Calculated properties

[DFT (r2SCAN)] Ca2PtGaO6 [P21/c], at 600 K (remark: metallic, and in good metals electrons carry most of the heat; the lattice part leaves out scattering by electrons, so may be too high): lattice thermal conductivity within one 100 nm grain (a) = 2.5 W/(m K), lattice thermal conductivity within one 100 nm grain (b) = 2.6 W/(m K), lattice thermal conductivity within one 100 nm grain (c) = 2.7 W/(m K)